First-principles data

Q: What does DFT-PBEsol give for the band of the O-H stretch of hydrogen-bonded OH bonded to two Hf (the 3rd highest in wavenumber of 3 such; one mode per cell) at the reacting site after the step O-H* + TiCl4 → O-TiCl3* + HCl on hydroxylated m-HfO<sub>2</sub>(-111) surface (OH coverage: 2.3 nm⁻² terminal, 2.3 nm⁻² bridging) (simulation cell of 1.3 nm²) (remark: not checked against measurements; the product may have lower forms; rough, from few k-points)?
A: The per-cell infrared absorption intensity summed over x and y in the surface plane is 2800 km/mol.

Task: estimate the r2SCAN+rVV10 result for the band of the O-H stretch of OH bonded to Si (the lower in wavenumber of 2 such; 2 modes per cell) at the reacting site after the step O-HfCl3* + Me2NNH2 → O-HfCl2(NHNMe2)* + HCl (earlier: HfCl4 binds at O-H and loses Cl as HCl) on Q³ α-cristobalite SiO<sub>2</sub>(101) surface (4.9 SiOH nm⁻²) (simulation cell of 1.6 nm²) (remark: not checked against measurements; the product may have lower forms).
Answer: per-cell infrared absorption intensity for light polarized normal to the surface 23 km/mol